DFT results

Ba2AgAs (space group R-3m) by HSE06 hybrid DFT -> compression modulus 19 GPa
RuZr (space group R3̄m) by PET-OMAD-S (machine-learned potential) -> compression modulus 184 GPa
CdInIrRh (space group F4̄3m) by GGA-PBEsol -> compression modulus 186 GPa
MgO₄SnZn (space group Imma) by GGA-PBEsol -> compression modulus 147 GPa
AgAl₃Ti₂ (space group Cmmm) by GGA-PBEsol -> compression modulus 119 GPa
AgSc₂Sn (space group Fm3̄m) by GGA-PBEsol -> compression modulus 86 GPa
CuTlTe2 (space group I-42d) by GGA-PBEsol -> compression modulus 46 GPa
NiRuZnZr (space group F4̄3m) by GGA-PBEsol -> compression modulus 180 GPa
Se₂TeZn₃ (space group P3m1) by GGA-PBEsol -> compression modulus 59 GPa
ordered In₀.₃₇₅Ga₀.₆₂₅P (space group P3m1) by PET-OMat-S (machine-learned potential) -> compression modulus 67 GPa
CrMo₂NbO₆ (space group R3) by GGA-PBEsol (remark: doubtful) -> compression modulus 229 GPa
BeMg₃S₂Se₂ (space group R3m) by GGA-PBEsol -> compression modulus 57 GPa